Calculated properties

Calculations on substitutional W on Si sites at the Σ11 (113)[11̄0] symmetric tilt grain boundary of fluorite-type CoSi₂ (Γ = 1/0.94 atoms/nm²) with RPBE (remark: not checked against measurements) yield a solute segregation energy to the energetically preferred site from a substitutional site in bulk CoSi₂ (negative if bound) of -0.22 eV.